SrCaZnBi2 (space group Cmc21), at 300 K / r2SCAN+rVV10 / frequency ω at which the normalized cumulative κ$_{L}$ reaches 50%: 32 1/cm / frequency ω at which the normalized cumulative κ$_{L}$ reaches 90%: 121 1/cm
GeO$_{2}$N (space group Pm, #6) / r²SCAN / refractive index for light polarized at θ = 8° from z and φ = 180° from x: 1.519 / refractive index for light polarized at θ = 82° from z and φ = 0° from x: 1.632 / refractive index for light polarized along the b axis: 1.666